Simulation summary

NaLiMgSe2 (space group P3m1); PET-OMat-S (machine-learned potential); V/N: 22.9 Å³ per atom